Computed values

| Formula | Symmetry | Method | Theoretical band gap [eV] |
|---|---|---|---|
| Ni₂Sn | Fd3̄m, No. 227 | PBEsol+DMFT | 0.0 |